Calculated properties

* the gas-phase reaction SiH3(nBu) → SiH2 + butane: transition-state theory on ωB97M(2)//PBE0-D3(BJ) (remark: not checked against measurements) log10 k_uni (s⁻¹) in the high-pressure limit at 200 °C -19.4, log10 k_uni (s⁻¹) in the high-pressure limit at 300 °C -13.6, log10 k_uni (s⁻¹) in the high-pressure limit at 400 °C -9.5
* first transition state in the aqueous cleavage of the Si-O bond of Si(OH)3-OC2H5 (a cluster model of deposited SiO2) by F⁻, 3 further explicit waters, etchant at 1 mol/L, associative path; at this point: Si-F forms: B3LYP-D4/C-PCM distance between the central Si and the leaving O 1.682 Å, magnitude of the imaginary frequency ν‡ 139 1/cm, bond-forming Si–F distance 2.121 Å, bond angle between the attacking and departing groups 175 degrees
* the gas-phase insertion Al(CH3)2Cl + SiF2 → Al(SiClF2)(CH3)2: CCSD(T)//ωB97X-D3(BJ) molar reaction enthalpy ΔrH at T = 298 K -63.2 kJ mol⁻¹
* α-quartz silicon dioxide (P3221), Mg replacing Si (MgSi): DFT (r2SCAN) (remark: this charge state isn't settled) closest magnesium–oxygen distance, charge state +3 1.92 Å, Mg off-site displacement, q = +3 2.28 Å, closest magnesium–oxygen distance, charge state -1 1.84 Å, Mg off-site displacement, q = -1 0.36 Å, closest magnesium–oxygen distance, charge state -2 1.89 Å, Mg off-site displacement, q = -2 0.19 Å
* Ta5Ge3B (P63/mcm), after r2SCAN structural relaxation: DFT (PBEsol) mean Fermi velocity vF 4.30 ×10⁵ m/s
* gas-phase dissociative electron attachment e⁻ + SiF(NMe2) → Si(NMe2) + F⁻: r2SCAN-D4//ωB97X-D3(BJ) (remark: not checked against measurements) thermodynamic threshold energy at 0 K 2.93 eV
* a-HfO2/a-SiO2 between TiN(001) electrodes with 1.7 extra O atoms per nm², O atom (bonded to 2 Si at 1.59 to 1.64 Å with an angle of 143°; 3.4 Å into the amorphous SiO2 from the electrode's outer plane) in a stack: r2SCAN ΔSCF (remark: atoms' shifts narrowly missed their lab check; one small model of the interface; the oxide's binding energies are probably too high) Fermi-level-referenced O 1s binding energy (calibrated with one measured line) 532.52 eV
* pseudomorphic gold on aluminum (110), 3 atomic layers: r2SCAN+rVV10 E_vac − EF 5.17 eV, minimum first-layer–substrate Al distance 2.64 Å, magnitude of the Hirshfeld spin moment per top-layer atom 0.00 μ_B, d-band center of the top layer relative to the Fermi level -3.49 eV